Computed values

Ag2CdSnSe2S2 (space group Fmm2), Sb on Sn's site | r2SCAN+rVV10 with HSE06 band edges | (+/0) thermodynamic transition level above the valence band edge: 0.66 eV | (+/0) thermodynamic transition level below the conduction band edge: 0.25 eV
Mg2TiO4 (space group P4122), neutral O vacancy, site 8d at 0.26 0.48 0.98, O-rich | r2SCAN meta-GGA | unrelaxed defect formation energy: 6.64 eV | total moment difference (final − initial): 0.0 Bohr magnetons
TmNiGa4 (space group Cmcm), (010) surface, ending in half a plane of Ga over Ga | r2SCAN meta-GGA | WF: 4.36 eV
antimony sesquioxide (space group Pccn, #56), Eu substituting for Sb | r2SCAN with HSE06 band edges (remark: further charges may be stable) | luminescence band width at 300 K for capture of an electron by the defect with charge 0: 0.47 eV
InNi2Ho2(001) surface (space group Cmmm), half a plane of Ho termination above Ni2In | r2SCAN meta-GGA | Ho surface-atom displacement along the outward normal, referenced to the slab center: -0.19 Å
Ba3Sb4O(010) surface (space group P21/c), BaSb termination above 2 Sb, from the bulk band edges | HSE06 hybrid DFT | EA: 2.72 eV
AgZnPO4 (space group P21/c), F on O's site, site 4e at 0.07 0.12 0.19 | r2SCAN with HSE06 band edges | (+/−) thermodynamic transition level above the valence band edge: 2.88 eV | (+/−) thermodynamic transition level below the conduction band edge: 0.71 eV
orthorhombic SiAs2, self-localized hole | r2SCAN+rVV10 (remark: no self-trapped carrier was found) | energy gain of the trapped state over the delocalized state: 0.00 eV
B-Ta2O5, Al incorporated on the Ta sublattice (Al_Ta) | HSE06 hybrid DFT (remark: further charges may be stable) | no-phonon line energy for electron trapping by the defect in charge state -1: 3.44 eV | structural relaxation energy after a defect of charge -1 captures an electron: 1.75 eV | mean phonon energy Eph for capture of an electron by the -1 charge state: 55 meV | lower bound to the Huang-Rhys S factor for electron capture at a centre in charge state -1: 32.1 | classical nonradiative multiphonon (NMP) barrier for electron capture in charge state -1: 0.41 eV | peak emission energy Eem for electron capture at charge -1 (if radiative): 1.69 eV
inverse perovskite SnCa3O, O-on-Sn antisite defect (O_Sn), under the most favorable growth conditions for the defect | r2SCAN with HSE06 band edges (remark: further charges may be stable) | formation energy at the VBM for charge state +2: 3.27 eV | formation energy at the VBM for charge state +1: 3.04 eV | formation energy at the VBM for charge state 0: 3.36 eV
BaPO3F(110) surface (space group P21/c), F termination above O and O | r2SCAN meta-GGA | E_surf: 0.37 J m-2
SrFe0.5Mo0.5O3 (space group Pm-3m), random solid solution | HSE06 hybrid DFT | calculated bandgap: 1.22 eV [experiment: undoped SrMo0.5Fe0.5O3 (double perovskite, P4/mmm): band gap = 0 eV (metallic, no gap)]